First-principles data

Y2SnSe [R-3m] was studied in hybrid DFT (HSE06), where its density of states within about 0.2 eV of the Fermi level equals 0.301 states/eV per atom and its mean Fermi velocity equals 5.398 10⁵ m/s.